Simulation summary

tetragonal Ba3In2O5Te [P4/mmm] was studied in HSE06 with spin–orbit coupling, where its σ/τ (undoped, 300 K) equals 0.00050 ×10¹⁸ per Ω m s, its σ/τ (undoped, 600 K) equals 0.070 ×10¹⁸ per Ω m s and its σ/τ (undoped, 900 K) equals 0.47 ×10¹⁸ per Ω m s.

Within DFT-r2SCAN, CrB-type YSi is found to have a maximum phonon wavenumber of 340 cm⁻¹, an average phonon frequency of 208 cm⁻¹, a Debye temperature θD from the average phonon frequency of 399 K, a widest phononic band gap of 39 cm⁻¹, a vibrational energy at 0 K of 38.7 meV per atom and a constant-volume specific heat capacity at 298 K of 0.389 J g⁻¹ K⁻¹.